We ran transition-state theory on r2SCAN+rVV10 on the reaction Si-N + CH3OH → Si-OCH3 + H-N of one molecule with one Si-N bond in Si2N2O in non-crystalline form (one bond of length 1.74 Å, chosen for low product energy, between the attacked Si (bound to 1 O and 3 N) and the departing N (bound to 3 Si, at 115° and 121° to the bond)) (remark: not checked against measurements; a learned potential made the glass; other bonds change too; the attacked bond doesn't fully break; no tunnelling or back reaction) and found that its base-10 logarithm of the per-bond reaction rate in s⁻¹ under equilibrium with the gas phase (p = 1 bar, T = 400 °C) is -8.7 and its base-10 logarithm of the per-bond reaction rate in s⁻¹ under equilibrium with the gas phase (p = 1 bar, T = 900 °C) is -3.5.
When the reaction Sr-O + H2 → Sr-H + H-O of one molecule with one Sr-O bond in amorphous SrTiO3 (at one 2.54 Å bond picked for a low transition state, with the attacked Sr bonded to 7 O, and the leaving O to 1 Ti and 3 Sr at angles of 100°, 104° and 146° to the bond) is calculated with transition-state theory on r2SCAN+rVV10 (remark: not checked against measurements; a learned potential made the glass; other bonds change too; the search is unsure in glasses with a metal; reducing the cations instead may be far more favourable; the attacked bond doesn't fully break; no tunnelling or back reaction), the base-10 logarithm of the per-bond reaction rate in s⁻¹ under equilibrium with the gas phase (p = 1 bar, T = 400 °C) is 4.4 and the base-10 logarithm of the per-bond reaction rate in s⁻¹ under equilibrium with the gas phase (p = 1 bar, T = 900 °C) is 5.4.
When the reaction Si-C + CH3OH → Si-OCH3 + H-C of one molecule with one Si-C bond in amorphous Si28B24N54C8H10 cell representing SiBCN with 8 at.% H (attack on Si bonded to 3 N and 1 C, at one 1.82 Å bond chosen for a low-energy TS, the leaving C linked to 1 B and 2 Si with angles of 106° and 133° to that bond) is calculated with transition-state theory on r2SCAN+rVV10 (remark: not checked against measurements; the glass is a bond-switching model; other bonds change too; this glass's gap and easiest reactions may be those of defects; the attacked bond doesn't fully break; counted from a lower form of the glass; no tunnelling or back reaction), the base-10 logarithm of the per-bond reaction rate in s⁻¹ under equilibrium with the gas phase (p = 1 bar, T = 400 °C) is 4.8 and the base-10 logarithm of the per-bond reaction rate in s⁻¹ under equilibrium with the gas phase (p = 1 bar, T = 900 °C) is 4.6.
When the reaction Si-O + HBr → Si-Br + H-O of one molecule with one Si-O bond in HfSiO4 in non-crystalline form (at one 1.61 Å bond chosen for a low-energy saddle point, where the Si under attack has 4 O neighbours and the leaving O has 1 Si and 1 Hf, its other bond lying at 109° to this one) is calculated with transition-state theory on r2SCAN+rVV10 (remark: not checked against measurements; a learned potential made the glass; other bonds change too; may be several orders of magnitude too high; the search is unsure in glasses with a metal; rough, as the saddle's unstable mode wasn't resolved; the attacked bond doesn't fully break; a higher saddle may lie on the way; no tunnelling or back reaction), the base-10 logarithm of the per-bond reaction rate in s⁻¹ under equilibrium with the gas phase (p = 1 bar, T = 25 °C) is -2.4.
We ran transition-state theory on r2SCAN+rVV10 on the reaction Ga-O + NH3 → Ga-NH2 + H-O of one molecule with one Ga-O bond in Ga2O3 in non-crystalline form (for one representative 2.01 Å Ga–O bond, attacked Ga coordinated by 6 O, leaving O by 3 Ga, at 112° and 136° to the breaking bond) (remark: not checked against measurements; a learned potential made the glass; other bonds change too; may be several orders of magnitude too high; the search is unsure in glasses with a metal; rough, as the saddle's unstable mode wasn't resolved; includes a lasting rearrangement of the glass; a higher saddle may lie on the way; no tunnelling or back reaction) and found that its base-10 logarithm of the per-bond reaction rate in s⁻¹ under equilibrium with the gas phase (p = 1 bar, T = 25 °C) is -31.5.
We ran transition-state theory on r2SCAN+rVV10 on the reaction Si-H + H2S → Si-SH + H2 of one molecule with one Si-H bond in a-Si:H with C_H = 10 at.% (simulation cell: H12Si108) (bond length 1.49 Å at one typical site, Si under attack bonded to 1 H and 3 Si, leaving H to 1 Si) (remark: not checked against measurements; a learned potential made the glass; other bonds change too; some cells of the glass have a lower form; no tunnelling or back reaction) and found that its base-10 logarithm of the per-bond reaction rate in s⁻¹ under equilibrium with the gas phase (p = 1 bar, T = 400 °C) is -10.1 and its base-10 logarithm of the per-bond reaction rate in s⁻¹ under equilibrium with the gas phase (p = 1 bar, T = 900 °C) is -3.4.
We ran transition-state theory on r2SCAN+rVV10 on the reaction Nb-O + CH3OH → Nb-OCH3 + H-O of one molecule with one Nb-O bond in Nb2O5 in non-crystalline form (site selected as typical, Nb–O distance 2.05 Å, first shell of 7 O for the attacked Nb and 2 Nb for the leaving O, Nb–O–Nb = 110°) (remark: not checked against measurements; a learned potential made the glass; other bonds change too; the search is unsure in glasses with a metal; the attacked bond doesn't fully break; no tunnelling or back reaction) and found that its base-10 logarithm of the per-bond reaction rate in s⁻¹ under equilibrium with the gas phase (p = 1 bar, T = 400 °C) is -2.8 and its base-10 logarithm of the per-bond reaction rate in s⁻¹ under equilibrium with the gas phase (p = 1 bar, T = 900 °C) is -0.2.